Calculated properties

BiSbSeS<sub>2</sub> in R3m
functional: PBE+D3(BJ)
average electron effective mass: 0.24 m_e

In2AlGaS6 in P1
functional: DFT (LDA)
average electron effective mass: 0.24 m_e

CsRbLiInCl6 in F-43m, no. 216
functional: DFT (PBEsol)
average electron effective mass: 0.48 m_e

rucklidgeite (PbBi<sub>2</sub>Te<sub>4</sub>) in R-3m, 2D sheet, 1 layer thick
functional: r2SCAN+rVV10
average electron effective mass: 0.11 m_e

LiGeSiN<sub>3</sub> in Cm
functional: DFT (PBE)
average electron effective mass: 0.41 m_e

Cs4Sn3PbCl12 in Im-3m
functional: PBE+D3(BJ)
average electron effective mass: 0.18 m_e

Ga<sub>3</sub>Al<sub>2</sub>P<sub>4</sub>As in Cm
functional: WC
remark: doubtful
average electron effective mass: 0.34 m_e

SnHgSe<sub>2</sub> in Cm, 2D sheet, 2L
functional: PBE+D3(BJ)
average electron effective mass: 0.30 m_e

K<sub>3</sub>AuSi<sub>4</sub> in Pmmn
functional: DFT (PBEsol)
average electron effective mass: 0.57 m_e

delta-GaSe in P63mc
functional: DFT (LDA)
average electron effective mass: 0.10 m_e
observed: GaSe (hexagonal, P63/mmc): electron mass 0.5 m_e (in the basal plane)

WMoS2Se2 in Pm, sheet, 2 layers
functional: PBE+D3(BJ)
remark: doubtful
average electron effective mass: 0.76 m_e

LiBiO<sub>3</sub> in R-3
functional: r2SCAN+D4
average electron effective mass: 0.39 m_e

NaLiTaNbO<sub>6</sub> in R3
functional: DFT (PBE)
average electron effective mass: 1.21 m_e

Cu<sub>2</sub>InGaO<sub>4</sub> in P-3m1
functional: DFT (PBEsol)
average electron effective mass: 0.48 m_e

SnSi<sub>2</sub>Ge<sub>3</sub> in Imm2
functional: DFT (PBEsol)
remark: doubtful: the gap is so narrow that the bands may be inverted
average electron effective mass: 0.26 m_e

Sc<sub>3</sub>In<sub>2</sub>N<sub>5</sub> in Immm
functional: DFT (PBEsol)
remark: doubtful
average electron effective mass: 0.46 m_e